Calculated properties

formula & system & theory & remark & ΔE$_{seg}$ for the most stable segregation site, bulk Ru substitutional reference (negative = attractive) [eV] \\
\hline
hcp Ru (21-31) twin boundary, Cl segregant & solute concentration at the boundary of 1 atom/0.93 nm² & PBEsol & the same calculation in r2SCAN missed its lab check & -2.29 \\